Computed values

| compound | space group | case | functional | remark | result |
|---|---|---|---|---|---|
| HfSnSe4 | P2/m | lattice fixed to that of HfTiSe4 | vdW-DF2 | - | density of states within about 0.2 eV of the Fermi energy 0.309 states/eV per atom |
| SnCd4Se5 | I-4 | +1% isotropic strain within the (001) plane | B3LYP | - | theoretical electronic band gap 2.24 eV |
| Au2InSnSb2 | R3m | - | optB88-vdW | - | density of states within about 0.2 eV of the Fermi energy 0.459 states/eV per atom |
| Mg2Cd2Hg2TeS5 | C2 | - | HSE06 hybrid DFT | without LO-TO splitting | highest phonon wavenumber at q = 0 (without LO–TO splitting) 338 cm-1 |